With r2SCAN, we obtain for the (11-20) surface of LaAlSi2 (space group P-3m1) (4.2 Å film) an E$_{vac}$ − E$_{F}$ of 3.80 eV.

With r2SCAN, we obtain for a (11-20)-oriented surface of Cs$_{5}$CuSb$_{2}$ (space group R-3m) (film 12.7 angstroms in thickness) an E$_{vac}$ − E$_{VBM}$ of 1.98 eV.

Calculations on Rb$_{2}$KTa$_{3}$O$_{9}$ (space group P3m1) with AM05 (remark: doubtful) yield a direction-averaged hole mass m$_{h}$ (harmonic mean) of 1.392 mₑ.

With PET-OMAD-S (machine-learned potential), we obtain for Ti$_{5}$Mo$_{2}$C$_{7}$ (space group R-3m) an E$_{form}$ of -0.67 eV/atom.

With HSE06, we obtain for the (110) surface of Ti2Rh (space group I4/mmm) (8.6 Å film) a mean density of states in a window of roughly ±0.2 eV centred on E$_{F}$ of 0.818 states/eV per atom.

With PET-OMat-S (machine-learned potential), we obtain for Ni$_{2}$AuIn (space group P6mm) an elastic modulus C$_{44}$ of 36.45 GPa, a Poisson's ratio ν$_{H}$ in the Hill approximation of 0.343, a longitudinal sound velocity v$_{l}$ (polycrystalline) of 3.873 km s⁻¹, a polycrystalline shear wave velocity of 1.895 km s⁻¹ and a θ$_{D}$ from the mean sound velocity of 248.0 K.

With vdW-DF-C09, we obtain for Cu$_{3}$Si$_{2}$ (space group R-3m) a mean density of states in a window of roughly ±0.2 eV centred on E$_{F}$ of 0.248 states/eV per atom.

Calculations on a (110)-oriented surface of TiAu$_{3}$Zn$_{2}$ (space group P4/mmm) (film 8.6 angstroms in thickness) with PBEsol yield a mean density of states in a window of roughly ±0.2 eV centred on E$_{F}$ of 0.573 states/eV per atom and a maximum local spin moment of 0.882 μB.

Calculations on a (11-20)-oriented surface of SrPdP (space group P6$_{3}$/mmc) (film 8.2 angstroms in thickness) with HSE06 (remark: doubtful: it includes the strain energy of another functional's geometry) yield a specific surface energy of 1.05 J m-2.

With HSE06, we obtain for the neutral $\mathrm{V_{Hf}}$ defect in Co$_{6}$Hf$_{2}$ZrSi$_{6}$ (space group C2/m) (30 atoms per supercell) a mean density of states in a window of roughly ±0.4 eV centred on E$_{F}$ of 0.285 states/eV per atom.

Calculations on the $\mathrm{Bi_{Fe}}$ defect in Fe$_{3}$Ge (space group Pm-3m) (doped with 16.7% bismuth) with MS-B86bl yield a mean density of states in a window of roughly ±0.4 eV centred on E$_{F}$ of 0.659 states/eV per atom, a DOS spin polarization near E$_{F}$ of -37.84 %, a total magnetization of the cell of 12.52 μB and a maximum local spin moment of 2.825 μB.

Calculations on a (001)-oriented surface of AuSn$_{2}$ (space group C2/c) (film 10.7 angstroms in thickness) with HISS (remark: doubtful) yield a mean density of states in a window of roughly ±0.2 eV centred on E$_{F}$ of 0.415 states/eV per atom.

Calculations on Mn$_{2}$B (space group Fddd) with r2SCAN yield a lattice parameter a of 4.100 Å, a b lattice parameter of 7.077 Å, a lattice constant c of 14.16 Å, a ρ$_{calc}$ of 7.802 g cm⁻³, an average distance from each atom to its closest neighbor of 2.105 Å and a smallest interatomic separation of 2.045 Å. Measurements on it find a density of 7.19 g/cm³ (orthorhombic, FeCrB type, single crystal, X-ray diffraction).

Calculations on WFePt$_{2}$ (space group I4/mmm) with MS-B86bl (remark: doubtful: it includes the strain energy of another functional's geometry) yield an E$_{form}$ of -0.29 eV/atom.

With PBEsol+U+D3(BJ), we obtain for a neutral Pu vacancy in PuI3 (space group Cmcm) (24-atom cell) (remark: doubtful) a mean density of states in a window of roughly ±0.4 eV centred on E$_{F}$ of 0.745 states/eV per atom and a DOS spin polarization near E$_{F}$ of 12.67 %.

With HSE06, we obtain for the $\mathrm{As_{Se}}$ defect (next to 1 Hg and 3 Zn) in ordered Hg$_{0.25}$Zn$_{0.75}$Se$_{0.5}$Te$_{0.5}$ (space group R3m) (doped with 25% arsenic) a calculated energy of the lowest unoccupied state relative to the highest occupied state of 0.000 eV.

With BEEF-vdW, we obtain for the $\mathrm{Mn_{Nb}}$ defect in Zr$_{2}$Nb$_{3}$Fe (space group R-3m) (1 out of 12) (remark: doubtful) a total magnetization of the cell of 1.467 μB and a maximum local spin moment of 1.592 μB.

Calculations on the $\mathrm{Al_{Ge}}$ defect (site 3 of 3) in Co$_{7}$NiSiGe$_{3}$ (space group Pm) (1 out of 6) with PBEsol yield a substitution energy of -0.22 eV.

Calculations on ordered Mg$_{2}$IrGe$_{0.5}$Si$_{0.5}$ (space group P-6m2) with PET-OMat-S (machine-learned potential) yield a bulk elastic modulus of 103 GPa.

Calculations on the $\mathrm{C_{N}}$ defect (site 2 of 8) in ordered In$_{0.5}$Al$_{0.5}$N (space group Pm) (doped with 6.25% carbon) with optPBE-vdW (remark: doubtful: the k-mesh, or the interpolation on it, may be too coarse) yield a calculated largest E$_{g}$ near the Fermi energy of 0.477 eV and a calculated energy of the lowest unoccupied state relative to the highest occupied state of 0.000 eV. In experiments on In0.5Al0.5N (alloy, wurtzite, P63mc), the optical gap is 2.56 eV (film, sputtered on sapphire, degenerate n-type 10^20-10^21 cm-3, Burstein-Moss shifted).

With optB88-vdW, we obtain for a (100)-oriented surface of ZrIrP (space group Pnma) (film 9.7 angstroms in thickness) an E$_{vac}$ − E$_{F}$ of 4.32 eV.

With HSE06, we obtain for a (101)-oriented surface of AuCuIn$_{4}$ (space group P4/mmm) (film 7.4 angstroms in thickness) an E$_{vac}$ − E$_{F}$ of 3.92 eV.

Calculations on the $\mathrm{Sr_{La}}$ defect in LaNi$_{2}$O$_{4}$ (space group C2/c) (1 out of 4) with HSE06 yield a calculated largest E$_{g}$ near the Fermi energy of 0.548 eV, a calculated energy of the lowest unoccupied state relative to the highest occupied state of 0.548 eV, a total magnetization of the cell of 5 μB and a maximum local spin moment of 0.872 μB.

Calculations on a (100)-oriented surface of Li$_{2}$PbGeSe$_{4}$ (space group I-42m) (film 10.3 angstroms in thickness) with SevenNet-l3i5 (machine-learned potential) yield a specific surface energy of 0.25 J m-2.